When Ag2MnCoO4 (P-3m1) (1/1 superlattice) is calculated with PBEsol, the formation energy from the elements is -1.00 eV/atom.
We ran PW91 on ordered PbSnSeTe0.5S0.5 (P4/mmm) (3/3 superlattice) (remark: doubtful: it includes the strain energy of another functional's geometry) and found that its formation energy from the elements is -0.46 eV/atom.
When PdPtBiSn (P-6m2) (2/2 superlattice) is calculated with PBE, the formation energy from the elements is -0.39 eV/atom.
We ran MACE-MPA-0 (machine-learned potential) on Mo4NiPtAg2 (Pmm2) (1/1 superlattice) and found that its formation energy from the elements is 0.23 eV/atom.
When VWFe4Al2 (P4/mmm) (1 + 1 superlattice) is calculated with r2SCAN (remark: doubtful: it includes the strain energy of another functional's geometry), the formation energy from the elements is -0.14 eV/atom.
We ran r2SCAN on cubic perovskite CsSnBr3 and found that its formation energy from the elements is -1.47 eV/atom.
When ScVSiGe (Pm) (1/1 superlattice) is calculated with PET-OMAD-S (machine-learned potential), the formation energy from the elements is -0.58 eV/atom.
We ran r2SCAN on BaTaO3 (Pm-3m) (remark: doubtful: it includes the strain energy of another functional's geometry) and found that its formation energy from the elements is -3.13 eV/atom.
We ran revPBE on Ta2W2CN (P2/m) (remark: doubtful: it includes the strain energy of another functional's geometry) and found that its formation energy from the elements is -0.34 eV/atom.
When NiSn (P63/mmc) is calculated with optB88-vdW (remark: doubtful: it includes the strain energy of another functional's geometry), the formation energy from the elements is -0.25 eV/atom. When NiSn (phase not stated) is measured, the formation enthalpy is -62.7 kJ/mol (298 K).
We ran LDA on Ta4Se7S (Cm) (remark: doubtful: it includes the strain energy of another functional's geometry) and found that its formation energy from the elements is -0.87 eV/atom.
When LaCoNiGe2 (P4/nmm) (1 + 1 superlattice) is calculated with LDA (remark: doubtful: it includes the strain energy of another functional's geometry), the formation energy from the elements is -0.66 eV/atom.
We ran LDA on AgNi2Sn (Pmm2) (remark: doubtful: it includes the strain energy of another functional's geometry) and found that its formation energy from the elements is -0.01 eV/atom.
We ran PBE+D3(BJ) on ordered SnS0.5Se1.5 (P3m1) and found that its formation energy from the elements is -0.40 eV/atom.
When CdHg2Zn3Se6 (Cm) is calculated with PBE, the formation energy from the elements is -0.49 eV/atom.
We ran PBEsol on ordered In0.5Ga0.5Sb0.75As0.25 (Cm) (1/1 superlattice) (remark: doubtful: it includes the strain energy of another functional's geometry) and found that its formation energy from the elements is -0.09 eV/atom.